{"compound": "phosphorus replacing a dangling-bond silicon atom back-bonded to three silicon atoms close to the Si(001)–Si2N2O interface", "system": "distance from interface 2 into the Si: 1.0 Å", "method": "DFT-r2SCAN", "remark": "one site in one model; not checked against measurements", "passivation reaction energy (negative if exothermic) exchanging atoms with black P and Si (Fermi level at mid-gap of Si) [eV]": -1.20}